First-principles data

According to SevenNet-l3i5 (machine-learned potential), orthorhombic InAsS3 (space group No. 71) has a maximum zone-centre phonon frequency ω_max of the modelled cell of 446.0 cm-1.
At the MACE-MPA-0 (machine-learned potential) level, tetragonal Ba3PbCu4Te8 (space group No. 107) shows a maximum zone-centre phonon frequency ω_max of the modelled cell of 161.3 cm-1.
At the SevenNet-0 (machine-learned potential) level, trigonal ordered Sn0.75Si0.25O2 (space group No. 143) shows a maximum zone-centre phonon frequency ω_max of the modelled cell of 1046 cm-1.
According to DFT (r2SCAN), MgCrAlO4 (space group Imma) has a maximum zone-centre phonon frequency ω_max of the modelled cell of 747.4 cm-1 and a largest local spin magnetic moment μ_spin of 2.475 μ_B.